Calculated properties

compound, theory, remark, result
BBB* dissociation to B2* + B* at the (321) surface of molybdenum, harmonic transition-state theory on r2SCAN+rVV10//rev-vdW-DF2, the same calculation in rev-vdW-DF2 missed its lab check on barriers, "log10 of the forward rate constant in s⁻¹ (200 °C) 0.5; log10 of the forward rate constant in s⁻¹ (300 °C) 2.8; log10 of the forward rate constant in s⁻¹ (400 °C) 4.4; log10 of the backward rate constant in s⁻¹ (300 °C, per site at unit coverages) 6.9"
c-[CCHCHCHCH]* + O* → c-[CCCHCHCH]* + OH* on Ru(101̄1), harmonic transition-state theory on RPBE//rev-vdW-DF2, -, "log10 of the forward rate constant in s⁻¹ (200 °C, per site at unit coverages) -2.8; log10 of the forward rate constant in s⁻¹ (300 °C, per site at unit coverages) 0.0; log10 of the forward rate constant in s⁻¹ (400 °C, per site at unit coverages) 2.0; log10 of the backward rate constant in s⁻¹ (300 °C, per site at unit coverages) 4.3"
scission of surface-bound CCHCHC(C)O into surface-bound CHCHC and CCO on Rh(211), harmonic transition-state theory on RPBE//rev-vdW-DF2, -, "log10 of the forward rate constant in s⁻¹ (200 °C) 4.9; log10 of the forward rate constant in s⁻¹ (300 °C) 6.5; log10 of the forward rate constant in s⁻¹ (400 °C) 7.6; log10 of the backward rate constant in s⁻¹ (300 °C, per site at unit coverages) 2.2"
*Ir(CH₂CCH₂) → *Ir + *CH₂CCH₂ on Ir(211), harmonic transition-state theory on RPBE//rev-vdW-DF2, -, "log10 of the forward rate constant in s⁻¹ (200 °C) 3.4; log10 of the forward rate constant in s⁻¹ (300 °C) 5.0; log10 of the forward rate constant in s⁻¹ (400 °C) 6.2; log10 of the backward rate constant in s⁻¹ (300 °C, per site at unit coverages) 6.6"